crystal & case & functional & remark & relative stability of the W_Ir–V_Ir pair (energy above the most stable W state there) [eV] \\
\hline
W diffusion along the coincidence interface of Ir(111) with Ti-terminated TiN(111) & matched at 16:13 surface cells, rotated by 13.9°, TiN strained by 0.8% and 0.8% & RPBE & the same calculation in r2SCAN missed its lab check; an idealized interface; metastable, as the host can rebuild around the defect & 1.17 \\